With ωB97X-D3(BJ), we obtain for the reactant complex of the gas-phase oxidative addition IrCp + NH3 → IrH(NH2)Cp (triplet) a d(N–H) for the bond broken by the reaction of 1.02 Å, a MBO of the N–H bond that breaks in the reaction of 0.97, a d(Ir–N) for the bond formed by the reaction of 2.14 Å, a Mayer bond order of the Ir–N bond formed in the reaction of 0.52, a d(Ir–H) for the bond formed by the reaction of 2.66 Å and a Mayer bond order of the Ir–H bond formed in the reaction of 0.00.